Calculated properties

| Formula | System | Method | Remark | Passivation energy referenced to molecular N$_{2}$ (negative = exothermic, E$_{F}$ at mid-gap of Si$_{0.75}$Ge$_{0.25}$) [eV] | Passivation energy ΔE$_{pass}$ with NH$_{3}$ as precursor and 3/2 H$_{2}$ as by-product (negative = exothermic), E$_{F}$ at midgap of Si$_{0.75}$Ge$_{0.25}$ [eV] |
|---|---|---|---|---|---|
| N at a regular Si–Si bond near the interface of SiO$_{2}$ on Si$_{0.75}$Ge$_{0.25}$(001) held at the Si lattice constant by strain | 1.6 Å into the Si0.75Ge0.25 from interface 1 | r2SCAN | one site in one model; the defect moves or rebonds away from this site; not checked against measurements | -1.53 | -0.54 |